1. Sc2PtIn8 (P4/mmm): r²SCAN avg. Bader vol. (Sc) 13.3 Å3, avg. Bader vol. (Pt) 24.5 Å3, avg. Bader vol. (In) 24.5 Å3
2. SrRh6GeSb3 (P-6m2): r²SCAN avg. Bader vol. (Sr) 17.0 Å3, avg. Bader vol. (Rh) 17.7 Å3, avg. Bader vol. (Ge) 12.4 Å3, avg. Bader vol. (Sb) 19.6 Å3
3. VWMo (Cm): r²SCAN avg. Bader vol. (V) 10.6 Å3, avg. Bader vol. (W) 17.9 Å3, avg. Bader vol. (Mo) 16.2 Å3
4. Cu5Al2Te7 (C2): r2SCAN+rVV10 avg. Bader vol. (Cu) 16.4 Å3, avg. Bader vol. (Al) 8.8 Å3, avg. Bader vol. (Te) 37.7 Å3
5. D024 HfPd3 (P63/mmc): r²SCAN avg. Bader vol. (Hf) 12.4 Å3, avg. Bader vol. (Pd) 16.9 Å3
6. strontium selenide (P63/mmc): r2SCAN+rVV10 avg. Bader vol. (Sr) 19.7 Å3, avg. Bader vol. (Se) 41.9 Å3
7. TaPdSe5 (Cmcm): r2SCAN+rVV10 avg. Bader vol. (Pd) 15.6 Å3, avg. Bader vol. (Ta) 12.5 Å3, avg. Bader vol. (Se) 26.0 Å3
8. MnFe5Ni6 (Cmmm): r²SCAN avg. Bader vol. (Mn) 10.5 Å3, avg. Bader vol. (Fe) 10.8 Å3, avg. Bader vol. (Ni) 12.0 Å3